Simulation summary

| crystal | space group | theory | energy of mixing from PtSn2 and PtAl2 in the Fm-3m structure [meV/atom] |
|---|---|---|---|
| PtAlSn | F-43m | r2SCAN-L | 29.28 |